DFT results

Crystal & Space group & Functional & Result \\
\hline
Ti2MoCr3 & P4/mmm & MACE-MPA-0 (machine-learned potential) & elastic constant C44 28.51 GPa; Poisson's ratio (Hill average) 0.369; longitudinal speed of sound in a polycrystal 6.037 km/s; transverse speed of sound in a polycrystal 2.747 km/s; elastic Debye temperature 381.7 K \\
ordered Ca2Sn0.5Ge0.5Te3 & C2/m & PBE0 & elastic Debye temperature 241.7 K \\